DFT results

A Zn atom (neighbours O at 1.88, 1.92 and 1.92 Å; nearest metal Zn at 3.05 Å; 2.42 Å from the defect) at an O vacancy (charge +1; the missing O was bonded to 1 In and 3 Zn; nearest metals In at 2.2 Å, Zn at 2.4 Å, Zn at 2.5 Å, Zn at 2.6 Å and Zn at 3.3 Å) in indium zinc oxide (amorphous, 1 In per 2 Zn) was studied in HSE06 on r2SCAN geometries (remark: a learned potential made the glass; the structure isn't a minimum in HSE06; it may ionize in a larger cell; this form is never the stable one in HSE06), where its s-projected atomic spin population (PAW sphere) equals 0.004 electrons, its atomic p spin population (PAW sphere) equals 0.009 electrons and its local d spin magnetization in the PAW sphere equals 0.006 electrons.
N on C's site next to interstitial F in 4H-SiC (space group P63mc) (4H polytype, charge 0, on the C site with 4 Si at 1.89 Å, atom: N with 4 Si at 1.82 to 2.02 Å and 1 F at 2.21 Å, part of the defect) was studied in PBEsol ΔSCF on r2SCAN geometries (remark: such values missed their lab check), where its N 1s core-level shift with respect to N_C in the +1 charge state equals -0.92 eV.